PBEsol+SOC predicts that Sc4Bi3Se in Cmmm has a plasma energy (a) of 3.1 eV, a plasma energy (b) of 3.4 eV and a plasma energy (c) of 3.5 eV.
r²SCAN predicts that Mg3FeAl9Si5 in P-62m has a plasma energy (a) of 3.1 eV and a plasma energy (c) of 2.9 eV.
r²SCAN predicts that MgRhIr2 in Imm2 has a plasma energy of 5.6 eV, a root mean square Fermi speed of 0.60 ×10⁶ m/s, a states of both spins at Fermi level of 0.48 per eV per atom, an electron phonon coupling lambda of 0.27, a transport electron phonon coupling of 0.34 and a phonon energy below which half of the transport coupling lies of 17 meV.
r²SCAN predicts that Ca4Ir7Sb6 in Im-3m has a plasma energy of 2.0 eV, a root mean square Fermi speed of 0.26 ×10⁶ m/s, a states of both spins at Fermi level of 0.46 per eV per atom, an electron phonon coupling lambda of 0.39, a transport electron phonon coupling of 0.38 and a phonon energy below which half of the transport coupling lies of 12 meV.
r²SCAN gives ZrGeTe in P4/nmm a plasma energy of 3.4 eV, a root mean square Fermi speed of 0.72 ×10⁶ m/s, a states of both spins at Fermi level of 0.21 per eV per atom, an electron phonon coupling lambda of 0.19, a transport electron phonon coupling of 0.21 and a phonon energy below which half of the transport coupling lies of 22 meV.
r²SCAN gives TiNi2Cu in Pmmn a plasma energy of 4.2 eV, a root mean square Fermi speed of 0.41 ×10⁶ m/s, a coupling weighted logarithmic mean phonon energy of 21 meV, a coupling weighted root mean square phonon energy of 24 meV, a lambda times mean square phonon energy of 130 meV² and a phonon energy below which half of lambda lies of 22 meV.
r²SCAN gives rocksalt ScSe a plasma energy of 6.0 eV, a root mean square Fermi speed of 0.69 ×10⁶ m/s, a states of both spins at Fermi level of 0.60 per eV per atom, an electron phonon coupling lambda of 1.46, a transport electron phonon coupling of 2.45 and a phonon energy below which half of the transport coupling lies of 8.4 meV.
r²SCAN predicts that Cu4Ge in I4/m has a plasma energy of 7.2 eV, a root mean square Fermi speed of 0.96 ×10⁶ m/s, a coupling weighted logarithmic mean phonon energy of 15 meV, a coupling weighted root mean square phonon energy of 17 meV, a lambda times mean square phonon energy of 83 meV² and a phonon energy below which half of lambda lies of 15 meV.
PBEsol+SOC gives YIr3B2 in P6/mmm a plasma energy (a) of 2.9 eV and a plasma energy (c) of 5.8 eV.
r²SCAN predicts that Y3SiTe2 in Immm has a plasma energy (a) of 3.7 eV, a plasma energy (b) of 4.0 eV and a plasma energy (c) of 3.2 eV.
r²SCAN predicts that TaGe in P213 has a plasma energy of 4.4 eV, a root mean square Fermi speed of 0.64 ×10⁶ m/s, a coupling weighted logarithmic mean phonon energy of 15 meV, a coupling weighted root mean square phonon energy of 18 meV, a lambda times mean square phonon energy of 110 meV² and a phonon energy below which half of lambda lies of 15 meV.
r²SCAN predicts that HoNiAl in P-62m has a plasma energy (a) of 3.4 eV and a plasma energy (c) of 5.3 eV.
r²SCAN gives CaGa2 in P63/mmc a plasma energy (a) of 2.1 eV and a plasma energy (c) of 1.5 eV.
PBEsol+SOC predicts that Cu3Au-type ScIr3 has a plasma energy of 5.7 eV, a root mean square Fermi speed of 0.39 ×10⁶ m/s, a coupling weighted logarithmic mean phonon energy of 15 meV, a coupling weighted root mean square phonon energy of 17 meV, a lambda times mean square phonon energy of 210 meV² and a phonon energy below which half of lambda lies of 15 meV.
r²SCAN predicts that SrNi2Ge2 in I4/mmm has a plasma energy of 5.2 eV, a root mean square Fermi speed of 0.54 ×10⁶ m/s, a states of both spins at Fermi level of 0.62 per eV per atom, an electron phonon coupling lambda of 0.82, a transport electron phonon coupling of 0.96 and a phonon energy below which half of the transport coupling lies of 6.6 meV.
r²SCAN predicts that LaIr3B2 in P6/mmm has a plasma energy of 4.0 eV, a root mean square Fermi speed of 0.52 ×10⁶ m/s, a states of both spins at Fermi level of 0.30 per eV per atom, an electron phonon coupling lambda of 0.86, a transport electron phonon coupling of 0.97 and a phonon energy below which half of the transport coupling lies of 7.3 meV.
r²SCAN predicts that C15 ScAl2 in Fd-3m has a plasma energy of 4.2 eV, a root mean square Fermi speed of 0.46 ×10⁶ m/s, a states of both spins at Fermi level of 0.56 per eV per atom, an electron phonon coupling lambda of 0.25, a transport electron phonon coupling of 0.27 and a phonon energy below which half of the transport coupling lies of 26 meV.
r²SCAN gives Ca2Cu in Pnma a plasma energy of 3.5 eV, a root mean square Fermi speed of 0.46 ×10⁶ m/s, a states of both spins at Fermi level of 0.66 per eV per atom, an electron phonon coupling lambda of 0.18, a transport electron phonon coupling of 0.17 and a phonon energy below which half of the transport coupling lies of 12 meV.
r²SCAN gives La2Ni2GeAs in P-6m2 a plasma energy of 2.9 eV, a root mean square Fermi speed of 0.38 ×10⁶ m/s, a coupling weighted logarithmic mean phonon energy of 13 meV, a coupling weighted root mean square phonon energy of 16 meV, a lambda times mean square phonon energy of 87 meV² and a phonon energy below which half of lambda lies of 14 meV.
r²SCAN gives WN in Cm a plasma energy of 2.3 eV, a root mean square Fermi speed of 0.47 ×10⁶ m/s, a states of both spins at Fermi level of 0.10 per eV per atom, an electron phonon coupling lambda of 0.14, a transport electron phonon coupling of 0.16 and a phonon energy below which half of the transport coupling lies of 22 meV.
r²SCAN predicts that Ca3Ga5 in Cmcm has a plasma energy of 2.9 eV, a root mean square Fermi speed of 0.55 ×10⁶ m/s, a coupling weighted logarithmic mean phonon energy of 16 meV, a coupling weighted root mean square phonon energy of 18 meV, a lambda times mean square phonon energy of 79 meV² and a phonon energy below which half of lambda lies of 17 meV.
PBEsol+SOC gives Zr4C2SbSe in P-6m2 a plasma energy (a) of 4.4 eV and a plasma energy (c) of 2.8 eV.
r²SCAN gives shandite-type Rh3Pb2Se2 a plasma energy (a) of 2.7 eV and a plasma energy (c) of 2.4 eV.
r²SCAN predicts that α-ThSi2-type LaSi2 in I41/amd has a plasma energy of 5.0 eV, a root mean square Fermi speed of 0.68 ×10⁶ m/s, a coupling weighted logarithmic mean phonon energy of 20 meV, a coupling weighted root mean square phonon energy of 26 meV, a lambda times mean square phonon energy of 370 meV² and a phonon energy below which half of lambda lies of 22 meV.